Simulation summary

When CaIr2La2 (P4/mbm) is calculated with DFT-r2SCAN, the bare plasma frequency ω_pl is 1.84 eV, the root-mean-square Fermi velocity is 3.10 ×10⁵ m/s, the ρλ is 51.2 ×10⁻¹⁶ Ω m², the lowest Drude plasma frequency is 1.72 eV, the largest principal plasma frequency is 1.90 eV and the ρλ along the most favorable axis is 50.4 ×10⁻¹⁶ Ω m².
When Ba2Pd6InGe (C2/m) is calculated with DFT-r2SCAN, the bare plasma frequency ω_pl is 2.97 eV, the root-mean-square Fermi velocity is 4.54 ×10⁵ m/s, the ρλ is 27.7 ×10⁻¹⁶ Ω m², the lowest Drude plasma frequency is 2.56 eV, the largest principal plasma frequency is 3.19 eV and the ρλ along the most favorable axis is 24.3 ×10⁻¹⁶ Ω m².
We ran DFT-r2SCAN on Al3CaGe2Mg2Pt (Amm2) and found that its bare plasma frequency ω_pl is 3.76 eV, its root-mean-square Fermi velocity is 6.32 ×10⁵ m/s, its ρλ is 24.3 ×10⁻¹⁶ Ω m², its lowest Drude plasma frequency is 3.23 eV, its largest principal plasma frequency is 4.29 eV and its ρλ along the most favorable axis is 19.3 ×10⁻¹⁶ Ω m².
We ran DFT-r2SCAN on In5Mg12Zn2 (C2/m) and found that its bare plasma frequency ω_pl is 4.61 eV, its root-mean-square Fermi velocity is 7.06 ×10⁵ m/s, its ρλ is 17.7 ×10⁻¹⁶ Ω m², its lowest Drude plasma frequency is 3.93 eV, its largest principal plasma frequency is 5.41 eV and its ρλ along the most favorable axis is 13.5 ×10⁻¹⁶ Ω m².